| Crystal | Symmetry | Case | Theory | Remark | Result |
|---|---|---|---|---|---|
| gas-phase reaction Al(Me-amd)3 + H2O → Al(OH)(Me-amd)2 + HMe-amd | - | Me-amd: N,N'-dimethylacetamidinato | ωB97M-V//PBE0-D3(BJ) | not checked against measurements | Gibbs energy of reaction at 298 K and 1 bar -11 kJ/mol; Gibbs energy of reaction at 500 K and 1 bar -25 kJ/mol; Gibbs energy of reaction at 700 K and 1 bar -40 kJ/mol |
| Nb4N3 | I4/mmm | Os migration by the vacancy mechanism, on Nb's site, paired with a vacancy of Nb | PBEsol on r2SCAN geometries | not checked against measurements; activation energies built on it missed their lab check | migration barrier (within the (001) plane) 3.31 eV; upper bound on the migration barrier (in all three dimensions) 4.31 eV; top of the highest hop in which the guest moves (above the lowest guest-vacancy pair) 2.88 eV |
| GaN(0001) after 1.9 HCl per nm² adsorb on a surface having three Ga–NH₂ and one Ga–NH₃ per four top-layer Ga atoms | - | in-plane supercell area: 1.05 nm2 | HSE06//r2SCAN+rVV10 | a rebuilt layer, which a real surface needn't reach; the polar slab has an unscreened field | highest occupied level of the slab's upper half (relative to vacuum) -6.50 eV; lowest unoccupied level of the slab's upper half (relative to vacuum) -2.30 eV |
| antipolar orthorhombic (Pbca) ZrO2 | - | clamped to the polar phase's (011) plane at +2% biaxial strain, in its own lowest orientation | LDA | not checked against measurements | energy relative to the polar Pca21 film -5.2 meV per formula unit |
| HfSiO₄ (hafnium orthosilicate) | I4₁/amd, tetragonal | Si-N pair (Si_Hf–N_O), charge 0, spin 1/2, about Cs symmetry, nucleus: N with 2 Si at 1.78 to 1.93 Å and 1 Hf at 2.41 Å, part of the defect and with the most spin | PBEsol on HSE06 geometries | - | isotropic ¹⁴N hyperfine coupling a 24.1 MHz; axial ¹⁴N hyperfine coupling b (A∥ = a + 2b) 36.8 MHz; quadrupole coupling eQVzz/h of ¹⁴N 4.32 MHz; net spin on the atom (in its Voronoi cell) 0.813 electrons |
| chd* → cyclo[CH₂CHCHCHCHCH]* + H* on Ru(0001) with 4.9 C₂H₅ nm⁻² preadsorbed | - | 1.02 nm² cell, chd: 1,3-cyclohexadiene | optB88-vdW//rev-vdW-DF2 | the same calculation in rev-vdW-DF2 missed its lab check on clean surfaces' barriers; the layer has a lower arrangement that the search missed; the layer rearranges into a higher form than its reference, and a lower one may exist; the search may have missed a lower arrangement of the layer; any barrier to entering the layer is left out | energy of the transition state relative to the gas-phase reactant -0.40 eV |
| hydroxylated (101) face of α-cristobalite SiO₂ with 4.9 OH nm⁻² present as single silanols | - | band of the umbrella of CH3 bonded to Si (3 modes per cell) at the reacting site before the step O-SiMe3* + InMe3 → O-InMe2* + SiMe4 (earlier: SiMe3(NMe2) binds at O-H and loses NMe2 as HNMe2), slab model with a cell area of 1.6 nm² | PBEsol | not checked against measurements | infrared intensity (per cell, field normal to the surface) 19 km/mol |
| silver (111) surface, bare before adsorption, with 4.6 × 10¹⁴ Br atoms/cm² adsorbed | - | removal of one surface atom as AgBr(g), in-plane supercell area: 0.86 nm2 | r2SCAN+rVV10 | not checked against measurements; an upper bound | removal energy (at the easiest site found, with any ligands taken from the surface) 3.83 eV |
| H interstitial in an amorphous Ga-Zn mixed oxide (Ga:Zn = 1:5 by moles of metal) | - | number of atoms: 150, sample index: 2 | HISS + transition-state theory with r2SCAN prefactors | a learned potential made the glass; the activation energy is too high, to judge by measurements | log10 of the defect's diffusivity in cm²/s (charge +1, at 100 °C) -23.2; log10 of the defect's diffusivity in cm²/s (charge +1, at 200 °C) -18.4; log10 of the defect's diffusivity in cm²/s (charge +1, at 300 °C) -15.2; log10 of the defect's diffusivity in cm²/s (charge +1, at 400 °C) -13.0 |
| bare (0001) face of beta-Si₃N₄ | - | Zr atom (bonded to 3 N and C, and to 3 N of the surface) of intact adsorbed ZrCp(NMe2)3, areal coverage of 0.67 per square nanometer | r2SCAN+rVV10 | the surface is metastable, as it has a lower form; partly dissociated, with a bond stretched by over 18% | shortest bond length Zr-N 2.36 Å; longest bond length Zr-N 2.45 Å; bond length Zr-C 2.54 Å; shortest bond length Zr-N (to the surface) 2.31 Å; longest bond length Zr-N (to the surface) 2.39 Å; height above the adsorbate-free surface's top heavy atom 1.0 Å |
| Cu (copper) | Fm3̄m, cubic | atomic Br_ads on the (111) face, bulk-terminated stepped (332) surface, B-type close-packed step with a triangular microfacet, 11.7 Å terraces, Br at the step, one per 7.6 Å of step length, coordinated to 1 Cu of the step edge and 1 of the terrace | PBEsol | not checked against measurements; on a coarse k-mesh; may be a saddle | energy above its best site at the step 0.31 eV |
| amorphous Ga₂O₃ | - | O atom (bonded to 4 Ga; 3.41 Å from the defect) at interstitial H (charge -1; as a hydroxyl; nearest metals Ga at 2.4 Å, Ga at 2.6 Å, Ga at 2.8 Å, Ga at 2.8 Å and Ga at 2.9 Å) | LAK on r2SCAN geometries | such values missed their lab check; a learned potential made the glass; metals trap two of the electrons | quadrupole coupling C_Q of ¹⁷O 2.17 MHz |
| CdMg₃Te₄ | P4̄3m, cubic | Nb-for-Mg substitution, ordered alloy, chemical potentials referenced to the elemental phases | rev-vdW-DF2 with HSE06 band edges | not checked against measurements | formation energy with Fermi level in mid gap 3.27 eV; most stable charge with Fermi level in mid gap 1 e |
| amorphous SiO_x (x = 1.5) in a supercell of composition Si₄₄O₆₆ | - | reaction Si-O + H2 → Si-H + H-O of one molecule with one Si-O bond, at one 1.66 Å bond picked for a low transition state, with the attacked Si bonded to 3 O and 1 Si, and the leaving O to 2 Si at an angle of 121° to the bond, with the molecule beside it, before it reacts | r2SCAN+rVV10 | the glass is a bond-switching model | distance from the attacked Si to the leaving O 1.66 Å; distance from the attacked Si to the molecule's attacking H 3.81 Å; distance from the molecule's attacking H to the transferred H 0.75 Å; distance from the leaving O to the transferred H 2.75 Å |
| amorphous multicomponent oxide with In, Ga and Zn cations in a mole ratio of 1:2:1 | - | Ga atom (bonded to 4 O; 2.68 Å from the defect) at interstitial H (charge -1; as a hydroxyl; nearest metals In at 2.6 Å, In at 2.6 Å, Ga at 2.7 Å, Ga at 2.8 Å and Ga at 3.0 Å) | r²SCAN | such values missed their lab check; a learned potential made the glass; metals trap two of the electrons, and in HSE06 such forms are almost never as stable as charge +1; includes a lasting rearrangement of the glass | quadrupole coupling C_Q of ⁷¹Ga 22.1 MHz; field-gradient asymmetry η 0.81 |
| 2×1 Si(001) surface (clean except at the reaction site) | - | band of the bend of SnH bonded to three Si (2 modes per cell) at the reacting site before the step H* + H* → H2(g) (at the two atoms of one dimer (Si-H and Sn-H)), slab model with a cell area of 2.4 nm² | r2SCAN+rVV10 | - | harmonic wavenumber (intensity-weighted mean) 460 cm-1; harmonic wavenumber with D in place of H 327 cm-1 |
| bare zinc-blende ZnS(110) | - | surface Zn atom (bonded to 3 S, and to O of the adsorbate; 0.3 Å below the adsorbate-free surface's top heavy atom) beside intact adsorbed MeOH, areal coverage of 0.82 per square nanometer | r2SCAN ΔSCF on r2SCAN+rVV10 geometries | its lab check passed, but had no case like this | core-level Zn 2p3/2 binding-energy shift (relative to the substrate's own line) -0.18 eV; initial-state part of the Zn 2p3/2 shift (relative to the substrate's own line) -0.56 eV; final-state (screening) part of the Zn 2p3/2 shift (relative to the substrate's own line) 0.38 eV |
| substitutional Mn on the Si site at the Si-terminated CoSi₂(111)/Ta-terminated WC-type TaN(0001) coincidence interface | - | areal solute density 1/0.86 nm⁻², commensurate 7:12 surface cells, θ = 10.9°, ε(TaN) = -2.2%, -2.2% | PBEsol | not checked against measurements; an idealized interface, with no sites tried inside the TaN | segregation energy from a substitutional site in bulk CoSi2 (negative if bound) (most stable site) -0.06 eV |
| hydroxylated wurtzite ZnO(0001), with 5.6 bridging OH per nm² | - | O atom (in C3H9O3Sn; bonded to C and Sn; one of 2 alike) of the adsorbed product of the step O-H* + Sn(OMe)4 → O-Sn(OMe)3* + MeOH, coverage 0.92 per nm² | r2SCAN ΔSCF on r2SCAN+rVV10 geometries | its lab check passed, but had no case like this; the slab has an unscreened polarization field; the slab's own field lowers the top's lines by roughly 0.2 eV against the substrate's; the product may have lower forms | core-level O 1s binding energy (from the vacuum level of the adsorbate-free surface, calibrated to one measured line) 534.26 eV; core-level O 1s binding-energy shift (relative to the substrate's own line) 0.98 eV; initial-state part of the O 1s shift (relative to the substrate's own line) 0.00 eV |
| amorphous multicomponent oxide with In, Ga and Zn cations in a mole ratio of 1:4:1 | - | Ga atom (bonded to 4 O; 3.19 Å from the defect) at an O vacancy (charge 0; the missing O was bonded to 1 In and 3 Ga; nearest metals Ga at 1.5 Å, Ga at 2.0 Å, Ga at 2.4 Å, In at 2.5 Å and Ga at 3.2 Å) | r²SCAN | such values missed their lab check; a learned potential made the glass | quadrupole coupling C_Q of ⁷¹Ga 16.6 MHz; field-gradient asymmetry η 0.81 |
| conversion of surface-bound CH₃CH₂OH to surface-bound CH₃CHOH and one H adatom on Rh(111) with acac preadsorbed at an areal density of 1.9 nm⁻² | - | 1.57 nm² cell, acac: acetylacetonate | harmonic transition-state theory on r2SCAN+rVV10//rev-vdW-DF2 | the same calculation in rev-vdW-DF2 missed its lab check on clean surfaces' barriers; any barrier to entering the layer is left out; the slab's lower magnetic state isn't used | log10 of the reaction probability per collision from the gas (300 °C, if the layer doesn't block it) -1.7 |
| B1 lead sulphide | - | Gd-for-Pb substitution | DD-RSH-CAM + a hydrogenic model with r2SCAN's band mass | spin-orbit coupling matters here, and is left out; this method missed its lab check; 4f levels left out | transition level above valence band (+1/0) 0.59 eV; transition level below conduction band (+1/0) 0.00 eV |
| freestanding anatase-phase (I41/amd) TiO₂ nanosheet with (101) faces and 6 cation layers | - | 2×1 cell, bare, doped with 1 N for O and 1 F for O per 39 Å² cell, dopants in the outermost cation layer | r2SCAN+rVV10 | not checked against measurements | solution energy (taking up HF and NH3 and giving off H2O) 1.118 eV per N; change on doping in the vacuum-level step (face near the dopants minus far face) -0.08 eV |
| amorphous multicomponent oxide with In, Ga and Zn cations in a mole ratio of 5:1:6 | - | In atom (bonded to 6 O; 3.76 Å from the defect) at an O vacancy (charge 0; the missing O was bonded to 1 In and 3 Zn; nearest metals In at 1.8 Å, Zn at 1.9 Å, Zn at 2.1 Å, Zn at 2.7 Å and Zn at 3.7 Å) | r²SCAN | not checked against measurements; a learned potential made the glass; with the core hole its sign may differ | initial-state In 1s binding-energy shift (relative to its element's mean in the defect-free film) 0.07 eV; initial-state In 1s binding-energy shift (relative to the same atom without the defect) 0.05 eV |